Computed values

| Compound | Space group | System | Functional | Remark | Result |
|---|---|---|---|---|---|
| orthorhombic La₃SmNi₄ | Pmm2, no. 25 | H interstitial (Hᵢ) | DFT-r2SCAN | 4f moments left out | binding energy of an extra hydrogen atom to the host lattice 0.57 eV; V(host + one H atom) − V(host) 3.5 Å^3; change in the cell's net magnetic moment due to a single hydrogen interstitial 0.00 μB |
| wurtzite-derived BeSiN₂ | - | H interstitial (Hᵢ) | DFT-r2SCAN | in a cell of 32 atoms | binding energy of an extra hydrogen atom to the host lattice -3.55 eV; V(host + one H atom) − V(host) 2.5 Å^3 |